{"formula": "Ge dangling bond (backed by two Si and one Ge) with added F near the interface of SiO2 on relaxed Si0.25Ge0.75(001)", "case": "distance from interface 1 into the Si0.25Ge0.75: 0.9 Å", "xc": "HISS", "remark": "one site in one model; the site was built around H, so may be tight; a lower structure may be missing; not checked against measurements", "passivation reaction energy (negative if exothermic) exchanging atoms with F2 molecules (Fermi level at mid-gap of Si0.25Ge0.75) [eV]": -4.23, "passivation reaction energy (negative if exothermic) from HF, releasing 1/2 H2 (Fermi level at mid-gap of Si0.25Ge0.75) [eV]": -1.19}
{"formula": "AlN(10-10), with one NH2 on each top Al and one H on each top N", "case": "surface N atom (bonded to 2 H and Al, and to Al of the adsorbate; donating 2 H bonds to N; level with the adsorbate-free surface's top heavy atom) beside the adsorbed product of the step N-AlMe(OiPr)* + NH3 → N-Al(NH2)(OiPr)* + CH4 (earlier: AlMe2(OiPr) monomer binds at N-H and loses Me as CH4), coverage 1.08 per nm²", "xc": "r2SCAN on r2SCAN+rVV10 geometries", "remark": "the product may have lower forms", "Bader charge of N (ground state) [e]": -1.75, "Bader charge of N (with the core hole, counting its charge) [e]": -1.49}
{"formula": "amorphous SiO2 surface bearing 4.1 OH per square nanometre", "case": "etch step (*O)SiF3 + HF(g) + HF(g) → *OH + HF(g) + SiF4(g) (HF breaking the last Si-O back bond, with a second HF as the proton's relay; once the site has reacted with 1 HF), reactant-state bonds at one Si centre: r(Si–F) = 1.56/1.57/1.57 Å, r(Si–O) = 1.59 Å, cell area = 1.45 nm²", "xc": "ωB97M-V//r2SCAN+rVV10 with a CCSD(T) cluster correction", "remark": "r2SCAN+rVV10 missed its lab check on barriers; one patch of a glass that a learned potential made; one site of one small amorphous model; the surface is metastable, as it has a lower form", "activation barrier (from the adsorbed state) [eV]": 1.54, "transition-state energy (relative to the separated reactants) [eV]": 0.43, "reverse barrier (from the adsorbed products) [eV]": 1.39}
{"formula": "β-Si3N4(10-10) with 4.5 NH2 and 4.5 NH per nm²", "case": "etch step (*N)3Si(NH2) + HCl(g) → (*N)3SiCl + NH3(g) (HCl replacing NH2), 1.32 nm² cell", "xc": "r2SCAN+rVV10", "length of the new Si-Cl bond in the product [Å]": 2.11}